First-principles data

the fourth transition state in the aqueous cleavage of the Si-O bond of Si(NH2)2(OH)-OSiH3 (a cluster model of silicon oxynitride) by water (helped by H3PO4) (3 further explicit waters, etchant at 1 mol/L, associative path; at this point: H transfer) was studied in ωB97M-V/SMD//B3LYP-D4, where its Wiberg bond index of the Si–O bond to the leaving group equals 0.55, its q_IAO(central Si) equals 1.79 e and its IAO charge on the leaving O equals -1.01 e.
Within ωB97M-V/SMD//B3LYP-D4, the first intermediate in the aqueous cleavage of the Si-O bond of Si(OH)2-O in the ring Si(OH)2O(SiH2O)2 (a cluster model of strained SiO2) by H3PO4 (3 further explicit waters, etchant at 1 mol/L, associative path; at this point: adduct) is found to have a Wiberg bond index of the Si–O bond to the leaving group of 0.67, a q_IAO(central Si) of 1.86 e and an IAO charge on the leaving O of -1.02 e.
the first transition state in the aqueous cleavage of the Si-O bond of Si(OSiH3)F2-OSiH3 (a cluster model of SiO2) by acid hydrolysis with H3O⁺ (3 further explicit waters, etchant at 1 mol/L, associative path; at this point: Si-O forms) was studied in ωB97M-V/SMD//B3LYP-D4, where its Wiberg bond index of the Si–O bond to the leaving group equals 0.75, its q_IAO(central Si) equals 2.01 e, its IAO charge on the leaving O equals -1.01 e and its Wiberg index of the developing Si···O bond equals 0.20.
Within ωB97M-V/SMD//B3LYP-D4, the intermediate in the aqueous cleavage of the Si-O bond of Si(OH)F2-OH by OH⁻ (3 further explicit waters, etchant at 1 mol/L, associative path; at this point: adduct) is found to have a Wiberg bond index of the Si–O bond to the leaving group of 0.67, a q_IAO(central Si) of 1.95 e and an IAO charge on the leaving O of -0.89 e.
Within ωB97M-V/SMD//B3LYP-D4, the first intermediate in the aqueous cleavage of the Si-O bond of SiF3-OSiF3 (a cluster model of SiO2) by HF with H3O⁺ (3 further explicit waters, etchant at 1 mol/L, its parts already together, associative path; at this point: adduct) is found to have a Wiberg bond index of the Si–O bond to the leaving group of 0.63, a q_IAO(central Si) of 2.07 e and an IAO charge on the leaving O of -1.03 e.
Within ωB97M-V/SMD//B3LYP-D4, the second transition state in the aqueous cleavage of the Si-O bond of Si(OSiH3)2(NH2)-OSiH3 (a cluster model of silicon oxynitride) by HF2⁻ (3 further explicit waters, etchant at 1 mol/L, associative path; at this point: Si-F forms) is found to have a Wiberg bond index of the Si–O bond to the leaving group of 0.67, a q_IAO(central Si) of 1.88 e, an IAO charge on the leaving O of -1.01 e and a Wiberg index of the developing Si···F bond of 0.10.
Within ωB97M-V/SMD//B3LYP-D4, the second intermediate in the aqueous cleavage of the Si-O bond of Si-OH at a corner of the cage Si4O6, whose other corners bear H (a cluster model of SiO2) by HF (3 further explicit waters, etchant at 1 mol/L, associative path; at this point: adduct) is found to have a Wiberg bond index of the Si–O bond to the leaving group of 0.45, a q_IAO(central Si) of 1.93 e, an IAO charge on the leaving O of -0.71 e and a Si-F Wiberg bond order (new bond) of 0.62.
the third transition state in the aqueous cleavage of the Si-O bond of Si(OSiH3)3-OH (a cluster model of SiO2) by water (3 further explicit waters, in pure water, associative path; at this point: H transfer) was studied in ωB97M-V/SMD//B3LYP-D4, where its Wiberg bond index of the Si–O bond to the leaving group equals 0.55, its q_IAO(central Si) equals 1.87 e and its IAO charge on the leaving O equals -0.75 e.
Within ωB97M-V/SMD//B3LYP-D4, the third intermediate in the aqueous cleavage of the Si-O bond of Si(OSiH3)(OH)2-OSiH3 (a cluster model of SiO2) by water (helped by acetic acid) (3 further explicit waters, etchant at 1 mol/L, associative path; at this point: adduct) is found to have a Wiberg bond index of the Si–O bond to the leaving group of 0.38, a q_IAO(central Si) of 1.88 e and an IAO charge on the leaving O of -0.84 e.
the transition state in the aqueous cleavage of the Si-O bond of Si(CH3)2(OH)-OSi(OH)3 (a cluster model of a low-k organosilicate) by HF2⁻ (3 further explicit waters, etchant at 1 mol/L, direct path with no adduct; at this point: Si-F forms, Si-O breaks and H transfer) was studied in ωB97M-V/SMD//B3LYP-D4, where its Wiberg bond index of the Si–O bond to the leaving group equals 0.56, its q_IAO(central Si) equals 1.71 e, its IAO charge on the leaving O equals -0.97 e and its Wiberg index of the developing Si···F bond equals 0.16.
the first intermediate in the aqueous cleavage of the Si-O bond of SiF3-OSi(OH)3 (a cluster model of SiO2) by acid hydrolysis with H3O⁺ (3 further explicit waters, etchant at 1 mol/L, associative path; at this point: adduct) was studied in ωB97M-V/SMD//B3LYP-D4, where its Wiberg bond index of the Si–O bond to the leaving group equals 0.70, its q_IAO(central Si) equals 2.06 e and its IAO charge on the leaving O equals -1.02 e.
Within ωB97M-V/SMD//B3LYP-D4, the second transition state in the aqueous cleavage of the Si-O bond of Si(CH3)3-OSi(OH)3 (a cluster model of a silylated oxide or low-k film) by OH⁻ with N(CH3)4⁺ (3 further explicit waters, etchant at 1 mol/L, its parts already together, associative path; at this point: Si-O breaks) is found to have a Wiberg bond index of the Si–O bond to the leaving group of 0.18, a q_IAO(central Si) of 1.53 e and an IAO charge on the leaving O of -1.06 e.
Within ωB97M-V/SMD//B3LYP-D4, the third intermediate in the aqueous cleavage of the Si-O bond of Si(OSiH3)F2-OSiH3 (a cluster model of SiO2) by acid hydrolysis with H3O⁺ (3 further explicit waters, etchant at 1 mol/L, associative path; at this point: adduct) is found to have a Wiberg bond index of the Si–O bond to the leaving group of 0.70, a q_IAO(central Si) of 2.00 e and an IAO charge on the leaving O of -1.01 e.
the first intermediate (IM1) of the aqueous Si(OH)F2-OSiH3 + H2SO4 reaction (Si–O cleavage, SiO2 cluster model) (3 further explicit waters, etchant at 1 mol/L, its parts already together, associative path; at this point: adduct) was studied in ωB97M-V/SMD//B3LYP-D4, where its Wiberg bond index of the Si–O bond to the leaving group equals 0.71, its q_IAO(central Si) equals 1.99 e and its IAO charge on the leaving O equals -1.02 e.
the first activated complex formed when an aqueous H2F3⁻ ion breaks the silicon–oxygen bond of the SiO2 model compound Si(OH)3-OSi(OH)3 (3 further explicit waters, etchant at 1 mol/L, associative path; at this point: Si-F forms) was studied in ωB97M-V/SMD//B3LYP-D4, where its Wiberg bond index of the Si–O bond to the leaving group equals 0.64, its q_IAO(central Si) equals 1.92 e, its IAO charge on the leaving O equals -1.03 e and its Wiberg index of the developing Si···F bond equals 0.23.
the second intermediate in the aqueous cleavage of the Si-O bond of Si(NHSiH3)(OSiH3)(OH)-OSiH3 (a cluster model of silicon oxynitride) by H3PO4 (3 further explicit waters, etchant at 1 mol/L, associative path; at this point: adduct) was studied in ωB97M-V/SMD//B3LYP-D4, where its Wiberg bond index of the Si–O bond to the leaving group equals 0.39, its q_IAO(central Si) equals 1.86 e and its IAO charge on the leaving O equals -0.84 e.
Within ωB97M-V/SMD//B3LYP-D4, the first transition state in the aqueous cleavage of the Si-O bond of Si(OH)2-O in the ring Si(OH)2O(SiH2O)3 (a cluster model of SiO2) by F⁻ (3 further explicit waters, etchant at 1 mol/L, associative path; at this point: Si-F forms) is found to have a Wiberg bond index of the Si–O bond to the leaving group of 0.70, a q_IAO(central Si) of 1.91 e, an IAO charge on the leaving O of -1.01 e and a Wiberg index of the developing Si···F bond of 0.22.
Within ωB97M-V/SMD//B3LYP-D4, the second transition state in the aqueous cleavage of the Si-O bond of Si(OSiH3)3-OH (a cluster model of SiO2) by NH2O⁻ (3 further explicit waters, etchant at 1 mol/L, associative path; at this point: Si-O forms) is found to have a Wiberg bond index of the Si–O bond to the leaving group of 0.61, a q_IAO(central Si) of 1.82 e, an IAO charge on the leaving O of -0.91 e and a Wiberg index of the developing Si···O bond of 0.11.
the first transition state in the aqueous cleavage of the Si-O bond of Si(OH)3-OSn(OH)3 (a cluster model of a silicate of Sn) by water (helped by H3PO4) (3 further explicit waters, etchant at 1 mol/L, associative path; at this point: Si-O forms) was studied in ωB97M-V/SMD//B3LYP-D4, where its Wiberg bond index of the Si–O bond to the leaving group equals 0.74, its q_IAO(central Si) equals 1.88 e, its IAO charge on the leaving O equals -1.01 e and its Wiberg index of the developing Si···O bond equals 0.24.
Within ωB97M-V/SMD//B3LYP-D4, the intermediate in the aqueous cleavage of the Si-O bond of Si(OH)2(O⁻)-OSiH3 (a cluster model of SiO2 in an alkali) by OH⁻ (3 further explicit waters, etchant at 1 mol/L, associative path; at this point: adduct) (remark: continuum solvation is poor at so high a charge) is found to have a Wiberg bond index of the Si–O bond to the leaving group of 0.46, a q_IAO(central Si) of 1.81 e and an IAO charge on the leaving O of -1.06 e.
the first transition state in the aqueous cleavage of the Si-O bond of Si(OH)2-O in the ring Si(OH)2O(SiH2O)4 (a cluster model of SiO2) by HF (3 further explicit waters, etchant at 1 mol/L, associative path; at this point: Si-F forms and H transfer) was studied in ωB97M-V/SMD//B3LYP-D4, where its Wiberg bond index of the Si–O bond to the leaving group equals 0.62, its q_IAO(central Si) equals 1.91 e, its IAO charge on the leaving O equals -1.03 e and its Wiberg index of the developing Si···F bond equals 0.22.
the third transition state in the aqueous cleavage of the Si-O bond of Si(OSiH3)F2-OSiH3 (a cluster model of SiO2) by HF with HCl (3 further explicit waters, etchant at 1 mol/L, its parts already together, associative path; at this point: Si-O breaks) was studied in ωB97M-V/SMD//B3LYP-D4, where its Wiberg bond index of the Si–O bond to the leaving group equals 0.22, its q_IAO(central Si) equals 2.06 e and its IAO charge on the leaving O equals -0.86 e.
Within ωB97M-V/SMD//B3LYP-D4, the first transition state in the aqueous cleavage of the Si-O bond of SiH2(SiH3)-OH (a cluster model of silicon) by HF with H3O⁺ (3 further explicit waters, etchant at 1 mol/L, its parts already together, associative path; at this point: Si-F forms and 2 H transfers) is found to have a Wiberg bond index of the Si–O bond to the leaving group of 0.53, a q_IAO(central Si) of 0.85 e, an IAO charge on the leaving O of -0.82 e and a Wiberg index of the developing Si···F bond of 0.24.
Within ωB97M-V/SMD//B3LYP-D4, the second intermediate in the aqueous cleavage of the Si-O bond of SiF-O at a corner of the cage Si4O6, whose other corners bear H (a cluster model of SiO2) by HF2⁻ (3 further explicit waters, etchant at 1 mol/L, associative path; at this point: adduct) is found to have a Wiberg bond index of the Si–O bond to the leaving group of 0.45, a q_IAO(central Si) of 1.91 e and an IAO charge on the leaving O of -0.98 e.